Simulation summary

| Formula | Space group | Case | experiment | Method | Remark | Result |
|---|---|---|---|---|---|---|
| NiSi | Pmmn | (100) surface, 4.4 Å film | NiSi (Pnma): work function = 4.84 eV (approximate value) | r²SCAN | doubtful | workfunction 4.69 eV |
| hexagonal graphite (C) | - | free-standing 2D crystal, 3-layer stack | - | LDA | doubtful: the reference from which the result counts may be unsound | cleavage energy 0.13 J m⁻² |
| Ga2BAs3 (11-20) | P3m1, trigonal | d_slab = 7.7 Å | - | r²SCAN | - | conduction band minimum below the vacuum level 4.20 eV |
| tetragonal perovskite SrZrO3 | - | - | SrZrO3 (Pnma): static permittivity = 38 (ceramic, 293 K) | r2SCAN+D3(BJ)-ATM | - | ε_s 42.3 |
| BaCd2P2 (11-20) | P-3m1, trigonal | d_slab = 6.7 Å | - | HSE06@PBE | - | ionization energy 4.20 eV |
| Ti4AlSi3 | I4/mmm | As substituting for Si (next to 2 Al, 2 Si and 8 Ti), 1 in 12 | - | GGA-PBEsol | - | DOS within ~0.4 eV of E_F 0.629 states/eV per atom |
| HfZr3C4 | Pm-3m | W substituting for Hf, 1 in 4 | - | PET-OMAD-S (machine-learned potential) | - | substitution energy 1.40 eV |
| TaNbSi | P3m1, trigonal | - | - | GGA-PBE | - | bulk modulus 161 GPa |
| Cs5RbCl6 | P-3m1, trigonal | - | - | MACE-MPA-0 (machine-learned potential) | without LO-TO splitting | highest Γ-point phonon frequency 147 cm^-1 |
| CdZrCSe | P3m1, trigonal | - | - | GGA-PBE | - | a-axis lattice constant 4.033 Å; unit-cell parameter c 6.618 Å |
| delta-Al3Ni2 | - | neutral aluminum vacancy (11-fold site), periodic cell with 30 atoms | - | GGA-PBE | - | DOS within ~0.4 eV of E_F 0.374 states/eV per atom |
| monoclinic CaC2-II (010) | - | d_slab = 6.1 Å | - | r²SCAN | - | avg. NN distance r_NN 1.663 Å; slab thickness between the outermost nuclei 4.859 Å; shortest interatomic contact 1.251 Å |
| MgSiO3 | R32, rhombohedral | neutral oxygen vacancy (next to 2 Mg and 2 Si), 40-atom host supercell, chemical potentials taken from the elemental phases | - | AM05 | doubtful: it includes the strain energy of another functional's geometry | formation energy 6.25 eV |
| ordered AlP0.6As0.4 (11-20) | R3m, rhombohedral | d_slab = 5.9 Å | - | r²SCAN | doubtful: it includes the strain energy of another functional's geometry | surface energy per unit area 1.02 J m⁻² |
| ordered In0.4Ga0.2Al0.4P (010) | Cm, monoclinic | d_slab = 7.9 Å | - | r²SCAN | doubtful: it includes the strain energy of another functional's geometry | surface energy per unit area 0.84 J m⁻² |
| TlBiSeTe (11-20) | R3m, rhombohedral | d_slab = 6.5 Å | - | PBE0@PBE | - | calculated bandgap 1.29 eV |